DFT results

Task: estimate the rev-vdW-DF2 result for CaRu2Al3 (P4/mmm).
Answer: lowest optical phonon at the zone centre (negative if imaginary) 96.63 cm⁻¹

Q: What does PET-OMAD-S (machine-learned potential) give for GaAl4NAs4 (Imm2) (at a pressure of 6 GPa)?
A: The lowest optical phonon at the zone centre (negative if imaginary) is 56.70 cm⁻¹.

Q: What does r²SCAN give for Sb2GaN2As (P3m1)?
A: The lowest optical phonon at the zone centre (negative if imaginary) is 71.44 cm⁻¹.

Q: What does GGA-PBEsol give for Ga2AlAsSb2 (P3m1)?
A: The lowest optical phonon at the zone centre (negative if imaginary) is 41.72 cm⁻¹, the mean lattice thermal conductivity at 300 K is 17.26 W/(m K), the lattice thermal conductivity across the c axis at 300 K is 18.32 W/(m K), the lattice thermal conductivity along the c axis at 300 K is 15.14 W/(m K) and the mean lattice thermal conductivity at 300 K with a single isotope of each element is 17.52 W/(m K).

Task: estimate the r²SCAN result for Be2ZnCdS4 (Pc) (on the lattice of Be2ZnCdSe4).
Answer: lowest optical phonon at the zone centre (negative if imaginary) 68.46 cm⁻¹

Q: What does r²SCAN give for Li3Ti3Ir3SnSi2 (Imm2) ((100)-plane biaxial strain: +0.75%)?
A: The lowest optical phonon at the zone centre (negative if imaginary) is 99.17 cm⁻¹.

Task: estimate the PET-OMAD-S (machine-learned potential) result for NaLaIn2I6 (R3).
Answer: lowest optical phonon at the zone centre (negative if imaginary) -42.00 cm⁻¹

Q: What does GGA-PBEsol give for LaPd4Zn (Cmmm) ((100)-plane biaxial strain: -3%)?
A: The lowest optical phonon at the zone centre (negative if imaginary) is 55.68 cm⁻¹.